Pb(111)/β-gallia-type Al2O3(100)
functional: r2SCAN+rVV10
remark: this method failed a lab check: a work of adhesion's change between two substrates
work of separation: 0.37 J/m²
work of adhesion (at most twice the metal's surface energy): 0.37 J/m²
contact angle: 101 degrees
measured: Pb on Al2O3 (α): work of adhesion = 0.19 J/m² ((0001) face, liquid metal, in Ar + H2, sessile drop contact angle)

P42/mnm IrO2(100) on R-3m RbDyO2(0001)
functional: r2SCAN+rVV10 with HSE06 band edges
remark: this method failed a lab check: a barrier's change between two metals on one substrate; 4f levels left out
electron barrier: 4.30 eV
hole barrier: 0.73 eV